First-principles data

HSE06 ΔSCF predicts that a Si atom (bonded to 3 Si at 2.35 to 2.45 Å; 0.0 Å from the defect's centre; 0.5 Å into the Si from the interface) at a Si dangling bond (backed by three Si) (charge -1; 0.5 Å into the Si from the interface) in a stack of SiO2 on (001) silicon (remark: atoms' shifts narrowly missed their lab check; one small model of the interface; the frozen core made Si's shifts 12% too large in test molecules) has a silicon 2p core-electron binding energy relative to its average inside the Si with the defect absent of -1.43 eV.

PBEsol ΔSCF on HSE06 geometries gives a Si atom (bonded to 1 F at 1.61 Å and 3 Si at 2.34 to 2.40 Å; bonded to the added F; 0.7 Å into the Si from the interface) at a Si dangling bond (backed by three Si) with added F (charge 0; 0.1 Å into the amorphous HfO2 from the interface) in a stack of HfO2 on Si(001) (remark: atoms' shifts narrowly missed their lab check; one small model of the interface; the frozen core made Si's shifts 12% too large in test molecules) a silicon 2p core-electron binding energy relative to its average inside the Si with the defect absent of 0.95 eV, a ΔE_init(Si 2p) relative to the mean binding energy inside the defect-free Si of 0.70 eV and a final-state contribution to the Si 2p core-level shift relative to the mean line inside defect-free Si of 0.25 eV.

r²SCAN ΔSCF on HSE06 geometries gives a Si atom (bonded to 3 O at 1.62 to 1.66 Å and 1 Si at 2.49 Å; 1.5 Å from the defect's centre; 0.5 Å into the amorphous SiO2 from the SiO2/Hf0.5Zr0.5O2 interface nearest the channel's lower face) at an O vacancy (charge 0; 1.7 Å into the amorphous SiO2 from the SiO2/Hf0.5Zr0.5O2 interface nearest the channel's lower face) in a stack of Hf0.5Zr0.5O2/SiO2 on Si(001) (remark: atoms' shifts narrowly missed their lab check; one small model of the interface; a final state kept from drawing electrons into an empty level; the frozen core made Si's shifts 12% too large in test molecules) a Si 2p BE shift vs. the same atom without the defect of -0.82 eV.

PBEsol ΔSCF on HSE06 geometries predicts that a Si atom (bonded to 1 H at 1.51 Å, 3 O at 1.66 to 1.76 Å and 1 N at 1.92 Å; bonded to the added H; 2.0 Å into the amorphous SiO2 from the interface at the Si face (0001) of 4H-SiC) at interstitial H (charge -1; 3.1 Å into the amorphous SiO2 from the interface at the Si face (0001) of 4H-SiC) in a stack of nitrided SiO2 on the 4H-SiC{0001} faces (remark: atoms' shifts narrowly missed their lab check; one small model of the interface; the frozen core made Si's shifts 12% too large in test molecules) has a Si 2p BE shift vs. the same atom without the defect of -1.42 eV, a Si 2p initial-state shift referenced to the same atom without the defect of -1.21 eV and a final-state contribution to the Si 2p core-level shift relative to the same atom without the defect of -0.21 eV.

r²SCAN ΔSCF gives the nitrogen–silicon complex (N_O–Si_La) in hexagonal La2O3 (charge 0, on the O site with 4 La at 2.37 to 2.45 Å, atom: Si with 3 O at 1.68 to 1.71 Å, 1 N at 1.71 Å and 1 La at 3.19 Å, part of the defect) (remark: such values missed their lab check; the frozen core may make Si's shifts 10 to 20% too large) a Si 2p XPS chemical shift vs. Si on the La site (q = +1) of -0.75 eV, a Si 2p BE shift due to initial-state effects, relative to the Si-on-La defect at q = +1 of -0.48 eV and a final-state contribution to the Si 2p core-level shift relative to Si on the La site in charge state +1 of -0.27 eV.

PBEsol ΔSCF on HSE06 geometries predicts that a Si atom (bonded to 4 O at 1.59 to 1.67 Å; 2.3 Å from the defect's centre; 0.9 Å into the amorphous SiO2 from the interface) at interstitial H (charge +1; 1.7 Å into the amorphous SiO2 from the interface) in a stack of HfO2 (monoclinic, (001) orientation) on SiO2 (amorphous) (remark: atoms' shifts narrowly missed their lab check; one small model of the interface; the frozen core made Si's shifts 12% too large in test molecules) has a Si 2p BE shift vs. the same atom without the defect of 1.08 eV, a Si 2p initial-state shift referenced to the same atom without the defect of 0.99 eV and a final-state contribution to the Si 2p core-level shift relative to the same atom without the defect of 0.09 eV.

HSE06 ΔSCF gives a Si atom (bonded to 4 O at 1.59 to 1.63 Å; bonded to the added O; 4.3 Å into the amorphous SiO2 from the interface) at a Si dangling bond (backed by three O) with added OH (charge 0; 4.5 Å into the amorphous SiO2 from the interface) in a stack of SiO2/Si0.75Ge0.25(110) system with the in-plane lattice parameter fixed to that of Si (remark: atoms' shifts narrowly missed their lab check; one small model of the interface; the frozen core made Si's shifts 12% too large in test molecules; includes this model's interface dipole) a ΔBE(Si 2p) vs. the interior average of defect-free Si0.75Ge0.25 of 3.37 eV.

r²SCAN ΔSCF on HSE06 geometries gives a Si atom (bonded to 4 O at 1.57 to 1.73 Å; 2.2 Å from the defect's centre; 1.5 Å into the amorphous SiO2 from the interface) at an O vacancy (charge +2; 3.1 Å into the amorphous SiO2 from the interface) in a stack of amorphous ZrO2 film on amorphous SiO2 (remark: atoms' shifts narrowly missed their lab check; one small model of the interface; the frozen core made Si's shifts 12% too large in test molecules; not converged with the cell's size) a Si 2p core-electron binding energy shift (ΔCEBE), zeroed at the interior average of the amorphous SiO2 film without the defect of 0.56 eV.

HSE06 ΔSCF gives a Si atom (bonded to 3 O at 1.58 to 1.62 Å and 1 F at 1.70 Å; bonded to the added F; 0.2 Å into the amorphous Al2O3 from the interface) at an O vacancy with added 2 F (charge 0; 0.2 Å into the amorphous Al2O3 from the interface) in a stack of amorphous Al2O3 film on amorphous SiO2 (remark: atoms' shifts narrowly missed their lab check; one small model of the interface; the frozen core made Si's shifts 12% too large in test molecules) a Si 2p BE shift vs. the same atom without the defect of 1.36 eV.

HSE06 ΔSCF predicts that a Si atom (bonded to 2 O at 1.63 to 1.66 Å, 1 N at 1.72 Å and 1 Si at 2.30 Å; 1.4 Å from the defect's centre; 0.5 Å into the amorphous SiO2 from the interface) at an O vacancy (charge 0; 0.2 Å into the amorphous SiO2 from the interface) in a stack of SiO2 film on Si3N4 (remark: atoms' shifts narrowly missed their lab check; one small model of the interface; the frozen core made Si's shifts 12% too large in test molecules) has a Si 2p BE shift vs. the same atom without the defect of -0.94 eV.

r²SCAN ΔSCF on HSE06 geometries predicts that a Si atom (bonded to 2 O at 1.70 to 1.72 Å and 2 Si at 2.34 to 2.36 Å; 4.4 Å from the defect's centre; 0.6 Å into the Si from the interface) at interstitial H (charge +1; 1.5 Å into the amorphous Al2O3 from the interface) in a stack of Al2O3 on Si(001) (remark: atoms' shifts narrowly missed their lab check; one small model of the interface; the frozen core made Si's shifts 12% too large in test molecules) has a Si 2p BE shift vs. the same atom without the defect of 0.27 eV.

HSE06 ΔSCF predicts that a Si atom (bonded to 1 O at 1.65 Å and 3 Si at 2.37 to 2.49 Å; 1.3 Å from the defect's centre; 0.4 Å into the Si from the Si/SiO2 interface at the channel's upper face) at an O vacancy (charge 0; 0.1 Å into the amorphous SiO2 from the Si/SiO2 interface at the channel's upper face) in a stack of Si(001)/SiO2/HfO2 stack (remark: atoms' shifts narrowly missed their lab check; one small model of the interface; the frozen core made Si's shifts 12% too large in test molecules) has a Si 2p BE shift vs. the same atom without the defect of -0.60 eV.